Simulation summary

1. aqueous cleavage of the Zn-O bond of Zn(OH)(H2O)2-OSn(OH)3 (a cluster model of an oxide of In, Ga, Zn or Sn, such as IGZO or ITO) by F⁻, 3 added explicit waters, c(etchant) = 1 mol/L, via initial addition of the new group to the metal: r2SCAN-D4/SMD//B3LYP-D4 (remark: this method missed its lab check; the change with temperature is unreliable; the metal has fewer neighbors than in many solids, so may react far more easily than its film; the metal may hold too few waters; ωB97M-V's barriers on metals are below measured ones; forms with a further bridge, which can be much lower, were left out) log10 of the Eyring rate per bond in s⁻¹ (80 °C, 1 mol/L of etchant) 7.5
2. Si–O bond cleavage in Si(OH)3-OSi(OH)3 (a cluster model of SiO2) by HF together with H3O⁺ in aqueous solution, with 3 extra water molecules treated explicitly, 1 mol L⁻¹ preassembled etchant, via an associative pathway: PBE0-D3(BJ)/SMD//B3LYP-D4 (remark: this method missed its lab check; the change with temperature is unreliable) log10 of the Eyring rate per bond in s⁻¹ (80 °C, 1 mol/L of preassociated etchant) 2.4
3. the aqueous cleavage of the Si-N bond of Si(OH)3-N(SiH3)2 (a cluster model of silicon nitride) by NH3, 3 further explicit waters, etchant at 1 mol/L, associative path: PBE0-D3(BJ)/SMD//B3LYP-D4 (remark: this method missed its lab check; the change with temperature is unreliable; ωB97M-V's Si-N barriers are far below those from measured etch rates) log10 of the Eyring rate per bond in s⁻¹ (80 °C, 1 mol/L of etchant) -5.6
4. the aqueous cleavage of the Si-Si bond of Si(OH)3-SiH2BH3⁻ (a cluster model of boron-doped silicon) by F⁻, 3 further explicit waters, etchant at 1 mol/L, associative path: PBE0-D3(BJ)/SMD//B3LYP-D4 (remark: this method missed its lab check; the change with temperature is unreliable; continuum solvation is poor at so high a charge) log10 of the Eyring rate per bond in s⁻¹ (80 °C, 1 mol/L of etchant) -5.6
5. oxidation of the Si-Si bond in the silicon cluster model Si(SiH3)F2-SiH3 by HOCl in aqueous solution, 3 additional explicit water molecules, 1 M etchant, stepwise oxidation: PBE0-D3(BJ)/SMD//B3LYP-D4 (remark: this method missed its lab check; the change with temperature is unreliable) log10 of the Eyring rate per bond in s⁻¹ (80 °C, 1 mol/L of etchant) 4.1
6. aqueous cleavage of the Si-C bond of Si(OH)3-CH2Cl (a cluster model of a low-k film, as made or after a plasma) by water, neat H₂O, associative path, 3 added explicit H₂O: ωB97M-V/C-PCM//B3LYP-D4 (remark: this method missed its lab check; the change with temperature is unreliable) log10 of the Eyring rate per bond in s⁻¹ (80 °C, in pure water) -14.3, log10 of the Eyring rate per bond in s⁻¹ (160 °C, in pure water) -11.0
7. aqueous oxidation of the Si-H bond of Si(OSiH3)3-H (a cluster model of silicon's native oxide) by H2O2 with F⁻, extra explicit H2O: 3, etchant: 1 M and preassociated, oxidation: multistep: r2SCAN-D4/SMD//B3LYP-D4 (remark: this method missed its lab check; the change with temperature is unreliable) log10 of the Eyring rate per bond in s⁻¹ (80 °C, 1 mol/L of preassociated etchant) 3.5
8. In-Sb hydrolysis step in acidic wet etching of InSb (modeled by the In(OH)2(H2O)-SbH2 cluster) with aqueous H3O⁺, extra explicit H2O: 3, etchant: 1 mol/L, reaction type: hydrolysis: LC-ωPBE-D3(BJ)/SMD//B3LYP-D4 (remark: this method missed its lab check; the change with temperature is unreliable; the metal has fewer neighbors than in many solids, so may react far more easily than its film; the metal may hold too few waters; ωB97M-V's barriers on metals are below measured ones) log10 of the Eyring rate per bond in s⁻¹ (80 °C, 1 mol/L of etchant) -2.6, log10 of the Eyring rate per bond in s⁻¹ (160 °C, 1 mol/L of etchant) 0.0
9. oxidation of the Si–Ge bond in the SiGe cluster model Si(GeH3)F2-GeH3 by HO2⁻ in water, 3 additional explicit water molecules, 1 M etchant, stepwise oxidation: PBE0-D3(BJ)/SMD//B3LYP-D4 (remark: this method missed its lab check; the change with temperature is unreliable; another path, with a much lower barrier, may be taken instead; ωB97M-V's barriers for Ge and SiGe are far above those from measured etch rates) log10 of the Eyring rate per bond in s⁻¹ (80 °C, 1 mol/L of etchant) 7.4
10. aqueous cleavage of the Si-H bond of SiH(SiH3)2-H (a cluster model of silicon) by two HF, with 3 extra water molecules treated explicitly, 1 mol L⁻¹ preassembled etchant, via an associative pathway: PBE0-D3(BJ)/SMD//B3LYP-D4 (remark: this method missed its lab check; the change with temperature is unreliable) log10 of the Eyring rate per bond in s⁻¹ (80 °C, 1 mol/L of preassociated etchant) -2.1
11. OH⁻ attack on Si(GeH3)3–H (molecular model of SiGe) in water with rupture of the Si–H bond, 3 added explicit waters, c(etchant) = 1 mol/L, along the associative path: r2SCAN-D4/SMD//B3LYP-D4 (remark: this method missed its lab check; the change with temperature is unreliable) log10 of the Eyring rate per bond in s⁻¹ (80 °C, 1 mol/L of etchant) 0.2
12. aqueous cleavage of the Si-O bond of SiF3-OSO2OH (a cluster model of SiO2 in sulfuric acid) by HF2⁻, 3 added explicit waters, c(etchant) = 1 mol/L, along the associative path: PBE0-D3(BJ)/SMD//B3LYP-D4 (remark: this method missed its lab check; the change with temperature is unreliable) log10 of the Eyring rate per bond in s⁻¹ (80 °C, 1 mol/L of etchant) 9.3
13. Si–C cleavage reaction Si(OSiH3)3–CH3 + H2O in aqueous solution (ethylenediamine-assisted, cluster model of low-k OSG), 3 added explicit waters, c(etchant) = 1 mol/L, along the associative path: LC-ωPBE-D3(BJ)/SMD//B3LYP-D4 (remark: this method missed its lab check; the change with temperature is unreliable) log10 of the Eyring rate per bond in s⁻¹ (80 °C, 1 mol/L of etchant) -12.5
14. the aqueous cleavage of the Si-C bond of Si(OH)3-CH(SiH3)2 (a cluster model of SiC or SiCO) by OH⁻, 3 further explicit waters, etchant at 1 mol/L, associative path: PBE0-D3(BJ)/SMD//B3LYP-D4 (remark: this method missed its lab check; the change with temperature is unreliable) log10 of the Eyring rate per bond in s⁻¹ (80 °C, 1 mol/L of etchant) 0.9
15. the aqueous cleavage of the Zn-O bond of Zn(OH)(H2O)2-OSn(OH)3 (a cluster model of an oxide of In, Ga, Zn or Sn, such as IGZO or ITO) by OH⁻, 3 further explicit waters, etchant at 1 mol/L, hydrolysis: PBE0-D3(BJ)/SMD//B3LYP-D4 (remark: this method missed its lab check; the change with temperature is unreliable; the metal has fewer neighbors than in many solids, so may react far more easily than its film; the metal may hold too few waters; ωB97M-V's barriers on metals are below measured ones; forms with a further bridge, which can be much lower, were left out) log10 of the Eyring rate per bond in s⁻¹ (80 °C, 1 mol/L of etchant) 4.3
16. wet-etch step in which HF(aq) with HCl(aq) cleaves the Si-Si bond of Si(OH)3-SiH3 (cluster model of Si), with 3 extra water molecules treated explicitly, 1 mol L⁻¹ preassembled etchant, via an associative pathway: PBE0-D3(BJ)/SMD//B3LYP-D4 (remark: this method missed its lab check; the change with temperature is unreliable) log10 of the Eyring rate per bond in s⁻¹ (80 °C, 1 mol/L of preassociated etchant) -2.8